Si5C3Ge2 in R3m was studied in DFT-LDA, where its enthalpy of formation equals 0.1 eV/atom. Within DFT (PBE), Zn2NiMnTe4 in Pmm2 (+2% biaxial strain parallel to (001)) (remark: doubtful) is found to have a cell volume per atom of 29 Å³ per atom. Y3Sc2InN6 in Cm (+2% biaxial strain in the (001) plane, other dimensions held) was studied in SevenNet-l3i5 (machine-learned potential), where its strain-induced change in total energy equals 12.89 meV atom⁻¹ and its mean in-plane stress σ∥ (positive = tensile) equals 7.319 GPa. Within DFT (PBEsol), SnSiO4 in Cmmm (-2% biaxial strain parallel to (001)) is found to have a cell volume per atom of 10 Å³ per atom. Within SevenNet-0 (machine-learned potential), Ni2AuPt3Fe2 in Pmm2 is found to have a lowest zone-center optical phonon frequency (negative if imaginary) of 44.00 cm^-1. Cu2InAlO4 in P2/m (-0.8% biaxial strain in the (001) plane) was studied in DFT (PBE), where its cell volume per atom equals 12 Å³ per atom. Within DFT (PBE), NbTi7 in Im-3m is found to have a crystal density of 5.154 g cm⁻³, an average nearest-neighbor distance of 2.819 Å, a unit cell dimension a of 6.509 Å and a ⟨d⟩ from the Ti site to its 8 NNs of 2.819 Å. Within DFT-LDA, CaRb2H2Cl2 in P4/mmm (remark: doubtful) is found to have a hole eff. mass (directional harmonic avg.) of 1.808 m₀. Within PET-OMAD-S (machine-learned potential), GaIn3O6 in R3 (+2.4% (0001) biaxial strain, out-of-plane dimension fixed) is found to have a strain-induced change in total energy of 17.98 meV atom⁻¹ and a mean in-plane stress σ∥ (positive = tensile) of 9.514 GPa. Within r2SCAN meta-GGA, AlInPAs in Pm (ε = +3% along [010], all other strain components zero) is found to have an electron effective mass m* of 0.11 m₀. Within DFT (PBEsol), a 2D form of NbLuSe4 (uniaxially strained in-plane by +1.5%, normal to a shortest lattice vector, remaining dimensions unchanged) is found to have a density of electronic states g(E) within roughly 0.2 eV on either side of the Fermi level of 0.151 states/eV per atom, a strain-induced change in total energy of 1.745 meV atom⁻¹ and a uniaxial membrane stress (negative in compression) of 0.873 N/m. YSeH in P-6m2 (+1.5% biaxial strain parallel to (0001)) was studied in revPBE, where its theoretical lowest direct band-gap energy E_dir equals 1.926 eV.